Computed values

Formula  System  Method  Kinetic energy of the MoBr along the normal (at 172.03 fs) [eV]  Kinetic energy of the MoBr along the normal (at 232.03 fs) [eV]  Kinetic energy of the MoBr along the normal (at 316.03 fs) [eV]
initially bare Mo(110), then modified (added Br: 1.2 per nm²)  recoil ejection of MoBr from the surface, kick along the outward normal to the group MoBr as a whole with ligands that it shared with its neighbours, which has 10 Mo-Mo and 2 Br-Mo bonds to the surface and whose Mo lies 2.09 Å below the highest atom, 0.84 nm² cell at 0 K, one trajectory after a recoil of 9.467 eV  r²SCAN molecular dynamics  1.02  0.42  0.21